Calculated properties

HSE06 run on Ca4InSb (space group P4/mmm, No. 123), point defect V_In⁰, 24-atom host supercell, chemical potentials taken from the elemental phases (remark: doubtful: it includes the strain energy of another functional's geometry) finished: energy of formation = 2.7 eV
r²SCAN+SOC run on La2Ir3AgSb4 (space group P-4m2, No. 115), point defect Pt_Ir (4-fold site), 1 out of 12 finished: DOS within ~0.4 eV of EF = 0.416 states/eV per atom
HSE06 run on BaSe2S (space group P-421m, No. 113), point defect Rb_Ba, 1 out of 8 finished: calculated maximum bandgap in the neighbourhood of the Fermi energy = 1.954 eV, calculated energy of the lowest unoccupied state relative to the highest occupied state = 0.000 eV
MS2 run on BaSrPd2P2 (space group P-3m1, No. 164), point defect Se_P, 1 out of 8 finished: DOS within ~0.4 eV of EF = 0.438 states/eV per atom
r²SCAN+rVV10 run on Co5Pt7 (space group Cm, No. 8), point defect Ni_Co (site 4 of 5), 1 out of 15 (remark: doubtful: it includes the strain energy of another functional's geometry) finished: ΔE_sub = 0.1 eV
mBEEF run on KHS (space group R3m), (11-20) surface, 12.3 Å film finished: ionization potential = 5.2 eV
vdW-DF-C09 run on TiMn2Ga5 (space group I4/mmm, No. 139), (100) surface, d_slab = 7.6 Å finished: magnetic moment = 0.7 μ_B/atom
PBEsol run on MgHf4Zr5 (space group P4/mmm, No. 123), point defect N_i⁰, 40-atom host supercell, chemical potentials taken from the elemental phases finished: energy of formation = -4.0 eV
PBEsol run on Ta2W4CN5 (space group P3m1), neutral C vacancy, 48-atom cell, from the pure elements finished: energy of formation = 1.7 eV
HISS+SOC run on Cs2PoCl2Br4 (space group I4/mmm), (101) surface, 12.5 Å film finished: calculated minimum vertical band gap = 2.998 eV
HSE06 run on MoCl4 (space group C2/m) finished: calculated band gap = 1.0 eV
r²SCAN+SOC run on WTiC2 (space group Pmm2, No. 25), point defect Ta_Ti, 1 out of 8 finished: DOS within ~0.4 eV of EF = 0.643 states/eV per atom
PET-OMAD-S (machine-learned potential) run on CaLa2Se4 (space group I-42d, No. 122), point defect Cl_Se, 1 out of 16 finished: ΔE_sub = -0.6 eV
rSCAN run on BiSbSTe2 (space group Cm, No. 8), ultrathin sheet, 1-layer (remark: doubtful: it includes the strain energy of another functional's geometry) finished: formation enthalpy = -0.2 eV/atom
HISS run on Mg2Al2Se3Te2 (space group P-3m1, No. 164), ultrathin sheet, number of layers: 2 finished: CBM effective mass = 0.26 m0
PBEsol run on MgSnPb3Se5 (space group Cm, No. 8) (remark: doubtful: the gap is so narrow that the bands may be inverted) finished: CBM effective mass = 0.19 m0
r2SCAN run on K3AuSn4 (space group Pmmn), neutral Sn vacancy (site 2 of 2), 32-atom cell (remark: doubtful: the moment doesn't fit the electron count, so bands are partly filled on this k-mesh) finished: total spin moment per cell = 0.667 μB, largest local magnetic moment (spin contribution) = 0.072 μB
r2SCAN run on ScMnFe4 (space group F-43m, No. 216), point defect V_Mn⁰, cell size N_atoms = 24 finished: average outward movement of the atoms coordinating the defect site = 0.073 Å, maximum host-atom displacement = 0.105 Å
r²SCAN+rVV10 run on Mg2MnIr5B2 (space group P4/mbm, No. 127), point defect Pd_Ir (4-fold site), 1 out of 20 (remark: not the ground state; doubtful: it includes the strain energy of another functional's geometry) finished: ΔE_sub = 0.3 eV
PBEsol run on NpSi2 (space group C2/c, No. 15) finished: DOS within ~0.4 eV of EF = 1.821 states/eV per atom, largest local magnetic moment (spin contribution) = 3.307 μB
HSE06 run on SrCuInSe3 (space group P21/m, No. 11) finished: shortest interatomic distance = 2.477 Å
PBEsol run on Cd2Hg2SSe3 (space group Amm2, No. 38) finished: GH = 14.84 GPa, Hill-averaged Young's modulus = 40.78 GPa, ω_max(Γ) of the simulation cell = 260.2 cm-1, ΔE_mix vs. Amm2 Cd4SSe3 and Amm2 Hg4SSe3 = 3.554 meV per atom, νH = 0.374, polycrystalline longitudinal sound velocity = 3.313 km/s
r²SCAN+D3(BJ) run on Mg6Pt5Ag (space group P2/m, No. 10) finished: formation enthalpy = -0.8 eV/atom
LDA run on Y8GeTe3Se3 (space group R-3m, No. 166) finished: DOS within ~0.4 eV of EF = 0.471 states/eV per atom